Calculated properties

At the LAK on r2SCAN geometries level, GaN (space group P6_3mc) doped with 6.1×10²⁰ cm⁻³ of Pb replacing 1.39% of the Ga atoms (periodic array of neutral dopants, at the undoped r2SCAN lattice, no spin-orbit coupling) (remark: not checked against measurements) shows a mean energy of the minority-spin Pb s level in the conduction band (above the valence band edge) of 2.94 eV, a bottom of the minority-spin Pb s level in the conduction band (above the valence band edge) of 2.88 eV, a top of the minority-spin Pb s level in the conduction band (above the valence band edge) of 3.00 eV, a filling of the minority-spin Pb s level in the conduction band of 0.0 % and a share on Pb of the minority-spin Pb s level in the conduction band of 30 %.

According to r2SCAN+rVV10, a shorted metal-ferroelectric-metal structure of Pca2_1 ZrO2(111) with Ru(0001) as top and bottom electrodes (6 cation planes thick, hcp Ru strained to fit the film, abrupt single-domain model, polarization counted from cubic fluorite, with 1/2 N added for each outermost cation at its top interface, polarized toward the top interface) (remark: not checked against measurements) has an out-of-plane polarization in the film's middle as a share of the bulk's of 121 %.

At the HSE06+D3(BJ) level, an S vacancy with added F near the interface of h-BN on monolayer MoS2 (1.5 Å into the monolayer MoS2 from interface 1) (remark: one site in one model) shows a net spin moment (charge state +1) of 0.00 μB, a length of the F atom's shortest bond, to Mo (charge state +1) of 2.200 Å and an intrinsic atomic orbital (IAO) charge of the F atom (charge state +1) of -0.49 e.

According to HSE06, the (Ca_{Al}–Ge_{Al}) defect complex in α-aluminium oxide in R-3c (in its lowest form at each charge) (remark: not checked against measurements) has a relaxation volume (charge +2, Fermi level at the valence band top) of 15.1 Å³ and a relaxation volume (charge +2, Fermi level at the conduction band bottom) of 31.5 Å³.

At the HSE06 on r2SCAN geometries level, a Ga atom (bonded to 4 O; 3.63 Å from the defect) (the lower in coupling of 2 such) at an O vacancy holding one H (charge -1; as H on metal; the missing O was bonded to 3 Ga; nearest metals Ga at 1.6 Å, Ga at 1.8 Å, Ga at 2.5 Å, Ga at 3.4 Å and Ga at 3.6 Å) in amorphous In-Ga mixed oxide with a molar In-to-Ga ratio of 1:5 (remark: such values missed their lab check; a learned potential made the glass; metals trap two of the electrons, and in HSE06 such forms are almost never as stable as charge +1) shows a quadrupole coupling C_Q of ⁷¹Ga of 23.8 MHz.

According to r2SCAN ΔSCF on r2SCAN+rVV10 geometries, a C atom (in C4H12NSi; bonded to 2 H, N and C; one of 2 alike) of the adsorbed product of the step O-H* + SiH2(NEt2)2 → O-SiH2(NEt2)* + HNEt2 on α-cristobalite SiO2(101) with 4.9 single silanols per nm² (coverage 0.61 per nm²) (remark: not checked against measurements; the product may have lower forms) has a core-level C 1s binding-energy shift (relative to C bonded to 2 H, N and C in gaseous SiH2(NEt2)2) of 0.11 eV.

According to LAK on r2SCAN geometries, the O atom (of those within 4 Å) whose 1s level changes most at an O vacancy (charge 0) in amorphous In-Ga-Zn oxide (In:Ga:Zn = 1:2:1) (remark: such values missed their lab check; a learned potential made the glass; some sites include a lasting rearrangement of the glass) has a size of the quadrupole coupling C_Q of ¹⁷O (mean over 32 sites) of 4.61 MHz, a size of the quadrupole coupling C_Q of ¹⁷O (lowest of 32 sites) of 1.66 MHz, a size of the quadrupole coupling C_Q of ¹⁷O (highest of 32 sites) of 6.97 MHz, a scatter (1σ) of the size of the quadrupole coupling C_Q of ¹⁷O (over 32 sites) of 1.25 MHz, a size of the quadrupole coupling C_Q of ¹⁷O (mean over the 7 sites where it's bonded to 2 Ga and 1 Zn) of 5.14 MHz and a size of the quadrupole coupling C_Q of ¹⁷O (mean over the 3 sites where it's bonded to 2 In and 1 Ga) of 4.71 MHz.

At the r2SCAN molecular dynamics level, the recoil ejection of Zn from the surface of unterminated wurtzite-phase ZnO(10-10) (kick 50° from the outward normal at a random open azimuth to the Zn atom, which has 3 Zn-O bonds to the surface and lies 0.34 Å below the highest atom, 1.34 nm² cell at 0 K) (remark: not checked against measurements; may be off, as the trajectory didn't conserve energy well) shows an outward kinetic energy left to the Zn once it has escaped (estimated after a recoil of 10.81 eV) of 0.09 eV.

According to RPBE on r2SCAN geometries, In on N's site in TaN in P-6m2 (rich limits set by the pure elements or spontaneous vacancies, ignoring other compounds) (remark: not checked against measurements; may not be converged with the cell's size) has a solution energy (Ta-rich, In from bulk In) of 10.73 eV and a solution energy (N-rich, In from bulk In) of 12.62 eV.

According to HSE06 ΔSCF on r2SCAN+rVV10 geometries, a C atom (bonded to 2 H, C and Al; C-C 1.54 Å, C-Al 2.00 Å) of intact adsorbed AlEt3 on bare monoclinic ZrO2(-111) (coverage 0.75 per nm²) (remark: its lab check passed, but had no case like this) has a core-level C 1s binding energy (from the vacuum level of the adsorbate-free surface, calibrated to one measured line) of 288.48 eV.

At the RPBE//rev-vdW-DF2 level, the reaction SiCl4* → SiCl3* + Cl* on Si-terminated tetragonal MoSi2(112) precovered with 16.9 Si per nm² (1.24 nm² cell) (remark: the surface itself rearranges; the layer rearranges into a lower form than its reference; the layer has a lower arrangement that the search missed; counts from the reactant's rearranged layer; DFT didn't follow the whole path; the reactant is unbound in this method, so this means little) shows an activation barrier from the adsorbed reactant of 0.29 eV.

According to r2SCAN, H diffusion along the Mo Σ13(431)[-111] symmetric tilt GB (bcc) (remark: this method missed its lab check) has a migration barrier of the interstitial H (along [-111]) of 0.26 eV and a migration barrier of the interstitial H (along [2-57]) of 0.80 eV.